{"compound": "NaLiZnTe2", "space_group": "P3m1", "method": "SevenNet-l3i5 (machine-learned potential)", "bulk modulus K [GPa]": 25}